{"formula": "amorphous InGaZnO₄ cooled from the melt at 3 K/ps", "case": "O atom (bonded to 1 In, 1 Ga and 1 Zn; 2.95 Å from the defect) at interstitial H (charge -1; as H on metal; nearest metals Zn at 1.5 Å, Ga at 2.5 Å, Ga at 2.7 Å, In at 2.9 Å and Ga at 3.0 Å)", "xc": "r2SCAN", "remark": "not checked against measurements; a learned potential made the glass; usually not the lowest form at this charge; includes a lasting rearrangement of the glass; without the cell's charged background, about 0.2 eV higher per unit of positive charge; with the core hole its sign may differ", "initial-state O 1s binding energy relative to the average for oxygen in the defect-free film [eV]": -0.18, "ΔE_B(O 1s, initial state) with respect to the same site in the defect-free cell [eV]": 0.05}